HfZrO4 (Pc), Al on Hf's site next to F on O's site, polar orthorhombic phase, Hf and Zr in alternate (001) planes, charge -1, spin 1/2, on the O site with 2 Hf and 1 Zr at a mean 2.11 Å, about C1 symmetry, nucleus: Zr with 6 O at 2.05 to 2.25 Å and 1 F at 2.56 Å, with the most spin
functional: DFT-HSE06
remark: hardly checked against measurements for such a metal; the orbital term is left out, and may be large; the isotropic part lacks core polarization
axial ⁹¹Zr hyperfine coupling b (A∥ = a + 2b): -16.7 MHz